| Crystal | Space group | Method | Result | experiment |
|---|---|---|---|---|
| Pd4NiMo | P2/m | DFT (r2SCAN) | N_4d(EF) of Mo in states/(eV·Mo atom) 1.32; N_3d(EF) of Ni in states/(eV·Ni atom) 1.02; N_4d(EF) of Pd in states/(eV·Pd atom) 0.51 | - |
| Ru2Cs3OCl10 | I4/mmm | r2SCAN+rVV10 | NN Ru–O separation 1.81 Å; NN Ru–Cl separation 2.34 Å; NN Cs–Cl separation 3.42 Å | - |
| In7Mg12Ca2 | P-3 | DFT (r2SCAN) | C15 1.4 GPa | - |
| C10H8CdCl4N2 | P21/c | r2SCAN+rVV10 | electric field gradient Vzz at N -7.28 ×10²¹ V/m²; ηQ(N) 0.23; magnitude of the N quadrupole coupling constant 3.60 MHz; position of the highest-frequency peak in the nitrogen NQR spectrum 2.90 MHz; electric field gradient Vzz at Cd -5.60 ×10²¹ V/m²; ηQ(Cd) 0.08 | - |
| AuCu2Y2 | C2/m | DFT (r2SCAN) | CIELAB lightness 81; CIELAB red-green coordinate a* 2; colour coordinate b* 13; C* 14 | - |
| Sc2Re3Si4 | P41212 | DFT (r2SCAN) | electric field gradient Vzz at Sc -1.98 ×10²¹ V/m²; ηQ(Sc) 0.46; magnitude of the Sc quadrupole coupling constant 10.6 MHz; position of the highest-frequency peak in the scandium NQR spectrum 2.21 MHz | - |
| Rh2NiFe3 | Cmmm | DFT (r2SCAN) | E_f -0.1 eV per atom | - |
| ZnO | F-43m | DFT (r2SCAN) | electron effective mass mn* (density of states) 0.19 mₑ; electron effective density of states (Nc) at room temperature 2e+18 cm^-3; hole effective mass 1.6 mₑ; DOS effective mass m*_DOS (holes) 3.9 mₑ; hole effective density of states (Nv) at room temperature 2e+20 cm^-3; energy separation ΔE to the next valence band 0.00 eV | ZnO (wurtzite, P63mc): hole mass = 0.59 m_e |